Calculated properties

Crystal & System & Functional & Remark & Adsorption energy before reaction (negative if bound) [eV] & Reaction energy (from the separated reactants to the product) [eV] \\
\hline
otherwise H-covered Si(001)-2×1 & reaction GeH3SiH3(g) → GeH2SiH3* + H* (dissociative adsorption) at the two atoms of one dimer (bare Si and bare Si), 2.36 nm² cell & r2SCAN+rVV10 & not checked against measurements & -0.52 & -2.70 \\
α-cristobalite SiO2(101) with 4.9 single silanols per nm² & etch step (*O)2SiCl2 + HCl(g) → (*O)SiCl3 + *OH (HCl breaking the Si-O back bond; once the site has reacted with 1 HCl), 1.63 nm² cell & HSE06-D3(BJ)//r2SCAN+rVV10 with a ωB97M-V cluster correction & not checked against measurements & -0.43 & 0.73 \\